DFT results

B1 CrN, Ta_Cr, substitution level 1/16 / PBEsol (remark: not the ground state; doubtful) / net spin moment of the cell 31.3 μB
In1 O7 Sc1 Si2 (C2, No. 5) / GW (G0W0 from PBE) / computed band gap 5.78 eV
Sc6In2O (Fm-3m), neutral In interstitial, 36-atom cell, from the pure elements / LDA (remark: doubtful: it includes the strain energy of another functional's geometry) / formation energy 1.80 eV
intermetallic SrMgZn(11-20) surface (P-6m2, No. 187), 4.8 Å thick / PBEsol (remark: doubtful) / density of states within about 0.2 eV of the Fermi level 0.866 states/eV per atom
Al2 Cu2 Ir1 Ni1 Ti2 (P-4m2, No. 115), neutral Ni_Cu (site 2 of 2), simulation box of 32 atoms / HSE06 / density of states within about 0.4 eV of the Fermi level 0.431 states/eV per atom
vanadium iron antimonide (VFeSb) (P63/mmc, No. 194), (10-10) face, 11.3 Å thick / PBEsol+DMFT / largest lasting moment of a d shell in the paramagnet 2.517 μB / largest instantaneous moment of a d shell 2.710 μB
intermetallic Cr2Al3 (P4132, No. 213) / HSE06 / density of states within about 0.4 eV of the Fermi level 0.517 states/eV per atom
As3 Sc1 Te3 Y5 (Cm, No. 8) / WC (remark: doubtful: it includes the strain energy of another functional's geometry) / energy of mixing from Sc2AsTe and Y2AsTe in the R-3m structure 6.527 meV/atom